First-principles data

- GaAl6P7 in R3m: PBEsol calculated electronic band gap 1.4 eV
- Al3NSb2 in #156: HSE06 calculated electronic band gap 0.0 eV